| crystal | symmetry | case | method | remark | result |
|---|---|---|---|---|---|
| a-InGaZnO4 at a low density of 5.24 g/cm³ | - | Ga atom (bonded to 5 O; to 4 O without the defect; 3.47 Å from the defect) at an O vacancy holding one H (charge -1; as H on metal; the missing O was bonded to 1 Ga and 2 Zn; nearest metals Zn at 1.3 Å, Zn at 1.6 Å, Ga at 1.7 Å, In at 3.1 Å and Zn at 3.5 Å) | DFT (r2SCAN) | not checked against measurements; a learned potential made the glass; metals trap two of the electrons, and in HSE06 such forms are almost never as stable as charge +1; without the cell's charged background, about 0.2 eV higher per unit of positive charge; with the core hole its sign may differ | Ga 1s BE shift (initial state only) vs. mean Ga BE of the defect-free film -0.15 eV; ΔE_B(Ga 1s, initial state) with respect to the same site in the defect-free cell -0.01 eV |
| oxidative addition reaction RhCl(CO)2 + H2 → RhH2Cl(CO)2 in the gas phase | - | - | r2SCAN-D4//ωB97X-D3(BJ) | the same calculation in ωB97M-V missed its lab check on activation energies | enthalpy of the singlet transition state for step 2 of 2 relative to the separated reactants at 298 K -29.7 kJ mol⁻¹ |
| Al(C2H5)(acac) adsorbed on Al-terminated θ-CuAl2(001) | - | acac: acetylacetonate | optB88-vdW//rev-vdW-DF2 | the same calculation in rev-vdW-DF2 missed its lab check | ΔE_f [Al(s), CH4(g), H2O(g), H2(g) reference] 2.63 eV |
| amorphous multicomponent oxide with In, Ga and Zn cations in a mole ratio of 1:1:2 | - | Ga atom (neighbours O at 1.79, 1.84, 1.92 and 1.95 Å; nearest metal Zn at 2.73 Å; 2.45 Å from the defect) at interstitial H (charge +1; as a hydroxyl; nearest metals Ga at 2.5 Å, Zn at 2.6 Å, Zn at 2.6 Å, Ga at 2.7 Å and In at 2.7 Å) | DFT (r2SCAN) | such values missed their lab check; a learned potential made the glass | ⁷¹Ga quadrupole coupling C_Q (eQV_zz/h) -27.5 MHz; EFG asymmetry parameter η 0.80 |
| isolated neutral Sc–W diatomic system | - | different orbitals for different spins, lowest state found | scalar-relativistic LDA | unlike r2SCAN's | net unpaired electron count at an internuclear distance of 1.6 Å 3 |
| polar orthorhombic (Pca21) Hf0.5Zr0.5O2 with Ba on 3.12% of the cation sites and compensating vacancies on 1.56% of the O sites | - | (111) film, ε_xx = ε_yy = 0%, single SQS cell (Zr16Hf15BaO63) | DFT (PBEsol) | not checked against measurements | mean static k value at fixed strain 24.6; ε_⊥ (static, normal to the film plane, fixed strain) 24.7; mean electronic dielectric constant 5.31; ε_11^S (static, a = long axis) 21.8; ε_22(0), electronic plus ionic, at fixed strain 26.3; static dielectric constant along the polar c axis at fixed strain 25.7 |
| SiO2 on Si0.75Ge0.25(001) pseudomorphic to Si | - | Si atom (bonded to 3 O at 1.62 to 1.66 Å and 1 Si at 2.47 Å; 1.3 Å from the defect's centre; 5.6 Å into the amorphous SiO2 from the interface) at an O vacancy (charge 0; 5.6 Å into the amorphous SiO2 from the interface) in a stack | HSE06 ΔSCF | atoms' shifts narrowly missed their lab check; one small model of the interface; the alloy is an ordered stand-in; the frozen core made Si's shifts 12% too large in test molecules | change in the same atom's Si 2p binding energy on introducing the defect -0.56 eV |
| bare alpha-Al2O3 (0001) | - | N atom (in H8NSi3; bonded to 3 Si, and to Al of the surface) of reacted trisilylamine (split into H8NSi3 (on Al and O) and H (on Al)), surface coverage 0.73 nm⁻² | r2SCAN on r2SCAN+rVV10 geometries | other products may be lower | N Bader charge (ground state) -2.33 e; q_Bader(N) with the core hole (hole charge included) -1.75 e; adsorbate's uptake of Bader electrons in response to core ionisation (overstates the charge transfer) 0.17 |
| Si(nPr)Cl3 adsorbed on TiN(111), with a full layer of O in the places of the next N | - | molecular adsorption, coverage 1.08 nm⁻² | r2SCAN+rVV10 | not checked against measurements; an idealized termination | adsorption energy (negative if bound) -0.59 eV |
| adsorbed CHOH on Si-terminated CoSi2(111) | - | - | RPBE//rev-vdW-DF2 | the same calculation in rev-vdW-DF2 missed its lab check | E_f [CH4(g)/H2O(g)/H2(g) reference] 2.16 eV |
| bond scission of adsorbed CH2CH2OH that gives CH2CHOH* and H* on tungsten (110) | - | - | harmonic transition-state theory on rev-vdW-DF2 | this method missed its lab check on barriers | log10 of the forward rate coefficient in s⁻¹ at 200 °C 10.5; log10 of the forward rate coefficient in s⁻¹ at 300 °C 10.8; log10 of the forward rate coefficient in s⁻¹ at 400 °C 11.1; log10(k_rev/s⁻¹) at 300 °C, per site at unit coverages 4.6 |
| TiO2 in its rutile form | - | (001) thin film at an equibiaxial strain of +1%, P42/mnm phase, axes of the rutile prototype with a ≤ b | DFT-LDA | the same calculation in r2SCAN+rVV10 missed its lab check; r2SCAN+rVV10 missed a lab check of how strain shifts anatase's soft mode; undoped rutile TiO2 comes out much too soft | soft-mode frequency along the a axis 104 cm^-1; soft-mode frequency along the b axis 104 cm^-1; soft-mode frequency ω_s in the c direction 99 cm^-1; proportion of the ionic dielectric response along a arising from the soft phonon 0.99; Δε_soft/ε_ion along b 0.99; soft-mode share of the c-axis lattice permittivity 1 |
| bond-breaking attack of two HF on the Si–Si bond of the Si model cluster Si(SiH3)(OH)2-SiH3 in water | - | 3 additional explicit water molecules, 1 M preassociated etchant, associative pathway | ωB97M-V/SMD//B3LYP-D4 | this method missed its lab check | electronic energy of the entrance-channel complex relative to the separated-reactant asymptote -34.6 kJ mol⁻¹; electronic energy of the first saddle point (Si–F bond making with 3 H transfers) relative to the separated-reactant asymptote -9.2 kJ mol⁻¹; ΔE_elec of the intermediate (adduct) vs. separated reactants -14.0 kJ mol⁻¹; electronic energy of the second transition state relative to the separated reactants (Si-Si breaks and 3 H transfers) 16.1 kJ/mol; electronic energy ΔE of the product complex referenced to the free reactants -168.5 kJ mol⁻¹ |
| gas-phase reaction WO(OH)4 → WO(OH)3 + OH | - | - | PBE0-D3(BJ) | - | W-O bond distance to the departing ligand in the reactant complex 1.927 Å; cumulative Wiberg-Mayer bond order of the leaving ligand to the remaining fragment 0.81; inverse compliance constant of the breaking bond 298 N/m; Bader charge of the leaving ligand in the reactant -0.59 e; electronic dissociation energy to unrelaxed fragments 466 kJ mol⁻¹ |
| sinoite (Si2N2O) | - | vacancy–hydrogen complex (V_O–H_i), charge -2, spin 1/2, about C1 symmetry, nucleus: Si with 1 O at 1.65 Å and 3 N at 1.69 to 1.76 Å, 3.4 Å from the atom with the most spin | DD-PBE0 on HSE06 geometries | - | integrated spin magnetization in the atom's Voronoi volume 0.007 electrons |
| clean RuAl(110) slab | - | surface Ru atom (bonded to 6 Al and 4 Ru, and to C and O of the adsorbate; 0.1 Å above the adsorbate-free surface's top heavy atom) beside intact adsorbed HCHO, surface coverage 1.00 nm⁻² | r2SCAN ΔSCF on r2SCAN+rVV10 geometries | its lab check passed, but had no case like this | ΔBE(Ru 3d5/2) vs. the substrate peak 0.31 eV; initial-state Ru 3d5/2 chemical shift referenced to the substrate signal 0.38 eV; final-state (screening) contribution to the Ru 3d5/2 binding energy shift from the substrate line -0.07 eV |
| P21/c ZrO2 with 6.25% of the cations replaced by Cd, charge-balanced by O vacancies at 3.12% site concentration | - | cell and ions relaxed to zero stress, single Zr30Cd2O62 SQS cell | hybrid DFT (HSE06) | not checked against measurements | mean electronic dielectric constant 4.44 |
| Ca2MgPd2 | Immm | averaged over orientations, single crystal with fully diffuse surfaces | r2SCAN+SOC + a Boltzmann size-effect model | not checked against measurements; its bulk resistivity comes from a calculation that missed its lab check | electrical resistivity as a 5 nm thin film at 295 K 21.0 uOhm cm; electrical resistivity as a 10 nm thin film at 295 K 14.7 uOhm cm; electrical resistivity as a 20 nm thin film at 295 K 11.1 uOhm cm; electrical resistivity as a 50 nm thin film at 295 K 8.79 uOhm cm |
| 2×1-reconstructed clean Si(001) surface at −1.5% biaxial in-plane strain | - | reaction Si2H6(g) → Si2H5* + H* (dissociative adsorption) at the two atoms of one dimer (bare Si and bare Si), in-plane supercell area 2.29 nm² | r2SCAN+rVV10 | - | zero-point energy correction to the activation energy from the adsorbed state -0.01 eV; zero-point energy correction to the transition-state energy relative to the separated reactants 0.00 eV; zero-point energy correction to the adsorption energy before reaction 0.02 eV; difference in zero-point energy between the product and the separated reactants (product minus reactants) 0.04 eV |
| amorphous multicomponent oxide with In, Ga and Zn cations in a mole ratio of 4:2:3 | - | 96 O atoms, pristine, quenched model 4 | DFT (r2SCAN) | such values missed their lab check; a learned potential made the glass | mean absolute ¹⁷O quadrupolar coupling constant C_Q over all sites 3.32 MHz; ⟨abs(C_Q)⟩ of ¹⁷O over the 35 sites with 3 metal–O bonds each 4.67 MHz; ⟨abs(C_Q)⟩ of ¹⁷O over the 59 sites with 4 metal–O bonds each 2.47 MHz |
| elementary step CHCHCHCCHCH* + * → CHCHCHC* + C2H2* on Ru(10-11) | - | - | optB88-vdW//rev-vdW-DF2 | the same calculation in rev-vdW-DF2 missed its lab check | forward barrier E_a,fwd, referenced to the adsorbed reactant 0.72 eV |
| α-AlF3(01-12) at its fivefold-coordinated site | - | ligand transfer F* + Sn(acac)2 → acac* + SnF(acac), which hands acac to a top Al atom (originally bonded to 5 F), 1.92 nm² slab cell | r2SCAN+rVV10 | - | d(O–Al) of the new bond in the product 1.78 Å |
| amorphous multicomponent oxide with In, Ga and Zn cations in a mole ratio of 1:3:2 | - | O atom (neighbours Ga at 1.92 Å (which has 4 O), In at 2.17 Å (5 O), In at 2.22 Å (6 O), In at 2.47 Å (6 O)), sample 1, generated by quenching, no defect introduced, smeared by 1 eV, energy axis anchored to the peak position measured for ZnO | r2SCAN with half a core hole | not checked against measurements; a learned potential made the glass | O K-edge XAS peak cross-section (1st of 4 peaks) 1.13 Mb; O K-edge XAS peak cross-section (peak 2 of 4) 0.92 Mb; σ_peak (O K-edge XAS, peak 3 of 4) 0.79 Mb; O K-edge NEXAFS peak height (absolute cross section, 4th of 4 peaks) 0.63 Mb |
| gaseous Co(tfac)2 | - | tfac: trifluoroacetylacetonato | ωB97M-V//PBE0-D3(BJ) | - | energy of the doublet relative to the quartet 40.9 kJ/mol |
| perovskite SrTiO3 with 1 La for Sr and 1 Al for Ti in 4 formula units | - | lowest arrangement found, (111) film at 0% biaxial strain, space group P1, pseudocubic axes a ≤ b ≤ c | PBEsol on r2SCAN+rVV10 geometries | this method missed its lab check; for one orientation of the dopants | ion-clamped dielectric constant in the a direction 5.65; ε^∞_bb 5.77; optical dielectric constant along the c axis 5.73 |
| interstitial hydrogen close to the interface of nitridated SiO2 on the polar faces of 4H-SiC | - | 1.0 Å into the 4H-SiC from interface 1, the Si face, (0001), of 4H-SiC against nitrided SiO2, bonded to 1 C + 1 Si at charge +1, bonded to 2 Si at charge -1, Fermi level at the VBM of 4H-SiC, against H2 molecules | hybrid DFT (HSE06) | one site in one model; not checked against measurements | formation energy (q = +1) 0.16 eV; formation energy (q = 0) 2.38 eV |
| wurtzite GaN with Hf on 12.5% of the cation sites and compensating vacancies on 4.17% of the cation sites | - | stress-free, one quasi-random Ga40Hf6N48 cell, uniform polarization reversal through the layered hexagonal structure | DFT (r2SCAN) | the same calculation in r2SCAN+rVV10 missed its lab check; real films switch at far lower fields | intrinsic coercive field from the maximum slope of the switching path, forward 26.9 MV/cm; backward-switching intrinsic E_c, from the steepest gradient of the energy–polarization path 28.0 MV/cm |
| isolated neutral P–Os diatomic system | - | lowest electronic state found, interaction energy divided by the bare nuclear Coulomb repulsion | scalar-relativistic r2SCAN | not checked against measurements | Coulomb screening function at an internuclear distance of 0.25 Å 0.161; Coulomb screening function at an internuclear distance of 0.3 Å 0.123; Coulomb screening function at an internuclear distance of 0.35 Å 0.0962; Coulomb screening function at an internuclear distance of 0.4 Å 0.0764; Coulomb screening function at an internuclear distance of 0.45 Å 0.0608; Coulomb screening function at an internuclear distance of 0.5 Å 0.0486 |
| interstitial H in amorphous Ga-Zn-O with an Ga/Zn atomic ratio of 1/5 | - | 150-atom supercell, sample 1, E_F at the CBM, referenced to ½H2 | HSE06 (relaxed in HSE06) | a learned potential made the glass; not checked against measurements | formation energy of the energetically most favourable site, charge +1 -0.88 eV; E_form at the most stable site (q = -1, hydride only for q = -1) 0.03 eV |
| B interstitial at the (103)[010] symmetric tilt GB in C11b WSi2 | - | one solute per 1.00 nm² of boundary area | RPBE | not checked against measurements | change in Griffith work of interfacial separation per solute atom (Rice-Wang, negative if embrittling), solute at the energetically preferred site on either fracture surface -1.48 eV |
| N adatom on Cl-terminated Ge(100)-(2×1) (one Cl per dimer atom) | - | coverage of 0.78 nm⁻² | HSE06-D3//r2SCAN+rVV10 | not checked against measurements; distant slab atoms move, so it may depend on the cell's size; a bond of the surface opens | adsorption energy (negative if bound) -3.31 eV; E_ad referenced to 0.5 N2 1.59 eV |
| gas-phase dissociative electron attachment e⁻ + AsCl2(OEt) → AsCl2⁻ + OEt | - | - | B2GP-PLYP-D3(BJ)//ωB97X-D3(BJ) | not checked against measurements; a ground state's spin is unsure; a structure keeps a stray imaginary mode | thermochemical threshold at 0 K 1.52 eV |